crystal & space group & theory & result \\
\hline
layered lithium chromium oxide & R3̄m & r2SCAN+U & calculated density 4.33 g/cm³; energy relative to competing phases -139 meV per atom \\
BeIn2S4 & I-4 & r2SCAN meta-GGA & electron effective mass 0.29 mₑ \\